Calculated properties

[hybrid DFT (HSE06)] Ca1 Cr2 La1 O6 [Pmn21, no. 31]: largest sphere-integrated Cr moment magnitude = 2.35 Bohr magnetons
[hybrid DFT (HSE06)] NaCeMo2O8 [I-4]: largest sphere-integrated Ce moment magnitude = 0.95 Bohr magnetons
[hybrid DFT (HSE06)] O8 P2 Rb3 V1 [P-3m1, no. 164]: largest sphere-integrated V moment magnitude = 1.58 Bohr magnetons
[hybrid DFT (HSE06)] Au1 Mn1 O6 Pa1 [P42nm, no. 102]: largest sphere-integrated Mn moment magnitude = 2.66 Bohr magnetons
[hybrid DFT (HSE06)] Ni1 O9 Os2 Sr3 [P-3m1, no. 164]: largest sphere-integrated Ni moment magnitude = 1.75 Bohr magnetons, largest sphere-integrated Os moment magnitude = 1.31 Bohr magnetons, largest sphere-integrated O moment magnitude = 0.17 Bohr magnetons
[hybrid DFT (HSE06)] Cs2Cu2P6O18·8H2O [P-1, no. 2]: largest sphere-integrated Cu moment magnitude = 0.80 Bohr magnetons
[hybrid DFT (HSE06)] Ag1 I4 Mn1 Tl1 [I-4, no. 82]: largest sphere-integrated Mn moment magnitude = 4.57 Bohr magnetons
[hybrid DFT (HSE06)] Ag2 F7 Sn1 [C2/c, no. 15]: largest sphere-integrated Ag moment magnitude = 0.34 Bohr magnetons, largest sphere-integrated F moment magnitude = 0.15 Bohr magnetons
[hybrid DFT (HSE06)] Ge1 Ni5 Te2 [I4/mmm, no. 139]: largest sphere-integrated Ni moment magnitude = 0.52 Bohr magnetons
[hybrid DFT (HSE06)] Ca2 Mn1 O6 Sb1 [P-1, no. 2]: largest sphere-integrated Mn moment magnitude = 3.35 Bohr magnetons
[hybrid DFT (HSE06)] Ba2 Cr2 Cu1 F14 Mg1 [C2/c, no. 15]: largest sphere-integrated Cr moment magnitude = 2.41 Bohr magnetons, largest sphere-integrated Cu moment magnitude = 0.83 Bohr magnetons
[hybrid DFT (HSE06)] Ni1 O6 Pt2 [P-31m, no. 162]: largest sphere-integrated Ni moment magnitude = 1.76 Bohr magnetons, largest sphere-integrated O moment magnitude = 0.28 Bohr magnetons, largest sphere-integrated Pt moment magnitude = 0.21 Bohr magnetons
[hybrid DFT (HSE06)] C13H9CuN3O3S2 [P-1, no. 2]: largest sphere-integrated Cu moment magnitude = 0.73 Bohr magnetons
[hybrid DFT (HSE06)] Cu1 I4 Li2 [P-42m, no. 111]: largest sphere-integrated Cu moment magnitude = 0.46 Bohr magnetons
[hybrid DFT (HSE06)] Al1 Ba2 S5 Sn1 [Cmc21, no. 36]: largest sphere-integrated Sn moment magnitude = 0.17 Bohr magnetons, largest sphere-integrated S moment magnitude = 0.16 Bohr magnetons
[hybrid DFT (HSE06)] ZrVBr6 [P-31m]: largest sphere-integrated V moment magnitude = 2.48 Bohr magnetons
[hybrid DFT (HSE06)] MgCdCr4O8 [F-43m]: largest sphere-integrated Cr moment magnitude = 2.47 Bohr magnetons
[hybrid DFT (HSE06)] NaLiNi2F6 [R3]: largest sphere-integrated Ni moment magnitude = 1.75 Bohr magnetons
[hybrid DFT (HSE06)] MgNiSi2O6 [C2/c]: largest sphere-integrated Ni moment magnitude = 1.73 Bohr magnetons
[hybrid DFT (HSE06)] F6 Fe3 O8 P3 Rb1 [C2/c, no. 15]: largest sphere-integrated Fe moment magnitude = 3.46 Bohr magnetons
[hybrid DFT (HSE06)] O10 Os2 Pr3 [C2/m, no. 12] (remark: 4f moments left out): largest sphere-integrated Os moment magnitude = 0.69 Bohr magnetons
[hybrid DFT (HSE06)] InAl2Br8 [C2/m]: largest sphere-integrated In moment magnitude = 0.34 Bohr magnetons
[hybrid DFT (HSE06)] CuNiPtO4 [Imma]: largest sphere-integrated Ni moment magnitude = 1.66 Bohr magnetons, largest sphere-integrated Cu moment magnitude = 0.70 Bohr magnetons
[hybrid DFT (HSE06)] F6 Na2 U1 [P321, no. 150]: largest sphere-integrated U moment magnitude = 1.68 Bohr magnetons